First-principles data

baddeleyite-type HfO2, (S_O–Cu_i) defect complex, charge -1, on the O site with 3 Hf at 2.04 to 2.14 Å | r²SCAN (remark: such values missed their lab check, which had only other elements; the frozen core may make Hf's shifts 10 to 20% too large) | initial-state Hf 4f binding-energy shift from the perfect crystal (one atom 5.0 Å from the defect's centre) -0.41 eV | initial-state Hf 4f binding-energy shift from the perfect crystal (one atom 5.2 Å from the defect's centre) -0.42 eV